Computed values

formula & symmetry & system & method & remark & energy of formation [eV per atom] & experimental value \\
\hline
C2H6Cl5TaSe & Cmc21 & - & rVV10 & - & -0.74 & - \\
Li-Zr-Pd-Al compound LiZrPdAl & P4̄3m, no. 215 & - & mBEEF & - & -0.62 & - \\
Sr-Mg-Al compound Sr₂MgAl₃ & Cm, no. 8 & - & PET-OMat-S (machine-learned potential) & - & -0.20 & - \\
Mg-Mn-Cu-Zn compound MgMnCu₄Zn₂ & P4/mmm, no. 123 & - & SCAN & doubtful: it includes the strain energy of another functional's geometry & -0.11 & - \\
indium bismuth sulfide (In₅BiS₉) & Cm, no. 8 & - & DFT (LDA) & doubtful: it includes the strain energy of another functional's geometry & -0.69 & - \\
Ta-Al compound Ta₂Al₃ & C2/m, no. 12 & - & BEEF-vdW & doubtful: it includes the strain energy of another functional's geometry & -0.23 & Ta2Al3 (phase not stated): formation enthalpy -94.6 kJ/mol (298 K, Knudsen effusion mass spectrometry) \\
silver titanium tungsten oxide (Ag₂TiWO₆) & R3, no. 146 & - & DFT-PBEsol & - & -1.81 & - \\
Ti-Ru-Ni-Al compound Ti₃Ru₄Ni₂Al₃ & P3̄m1, no. 164 & P3̄m1 ordering, 67% unlike pairs & DFT-PBEsol & - & -0.73 & - \\
Pt-Ag compound Pt₅Ag & P4/mmm, no. 123 & - & vdW-DF-C09 & - & 0.01 & - \\
hafnium gold mercury carbide (Hf₄AuHgC₂) & P6̄m2, no. 187 & - & PET-OMAD-S (machine-learned potential) & - & -0.75 & - \\
Sr-Pd-Ga compound Sr₂PdGa₃ & P6̄m2, no. 187 & - & BEEF-vdW & - & -0.58 & - \\
Ge4SSe2Te & P4mm & - & DFT (LDA) & - & -0.23 & - \\
B₂NP & Pmma, no. 51 & - & rev-vdW-DF2 & - & -0.29 & - \\
Mn-Fe-Co-Pt compound MnFe₉CoPt & I4/mmm, no. 139 & I4/mmm ordering, 100% unlike pairs & DFT-PBEsol & - & 0.02 & - \\
MoRh5 & Cmmm & - & RPA@r2SCAN & - & -0.17 & - \\
Fe-Co compound Fe₇Co₃ & P3m1, no. 156 & - & DFT (LDA) & doubtful: it includes the strain energy of another functional's geometry & 0.24 & - \\
lanthanum bismuth aluminum oxide (LaBiAl₂O₆) & Imm2, no. 44 & - & DFT (r2SCAN) & - & -2.99 & - \\
Sc-Ag-Zn compound ScAgZn₂ & Fm3̄m, no. 225 & - & RPA@r2SCAN & doubtful: it includes the strain energy of another functional's geometry & -0.25 & - \\
Zr₃Co₄Ge₂Si₂ & Immm, no. 71 & - & MACE-MPA-0 (machine-learned potential) & - & -0.75 & - \\
lithium gallium lead oxide (LiGaPb₂O₆) & P3̄1m, no. 162 & - & DFT (r2SCAN) & - & -1.29 & - \\
Ca2InBi5 & I4/mmm & - & hybrid DFT (HSE06) & - & -0.40 & - \\
cobalt iridium germanide (Co₃IrGe₄) & C2/m, no. 12 & - & BEEF-vdW & doubtful: it includes the strain energy of another functional's geometry & -0.13 & - \\
strontium palladium zinc germanide (Sr₂Pd₄ZnGe₃) & P4̄m2, no. 115 & - & OFR2 & - & -0.69 & - \\
iridium germanide (Ir₃Ge) & Pm3̄m, no. 221 & - & MS-B86bl & - & 0.03 & - \\